Formula; System; Method; Remark; ΔEB(O 1s, initial state) with respect to the pristine-film O average [eV]; ΔEB(O 1s, initial state) with respect to the same site in the defect-free cell [eV]
InGaZnO4 (amorphous); "O atom (bonded to 1 Ga and 2 Zn; 2.50 Å from the defect) at an O vacancy holding two H (charge 0; as two H on metals; the missing O was bonded to 3 In and 1 Zn; nearest metals In at 1.8 Å, Zn at 2.0 Å, In at 2.2 Å, In at 2.6 Å and Ga at 3.5 Å)"; r2SCAN; "not checked against measurements; a learned potential made the glass; includes a lasting rearrangement of the glass; with the core hole its sign may differ"; 0.23; -0.15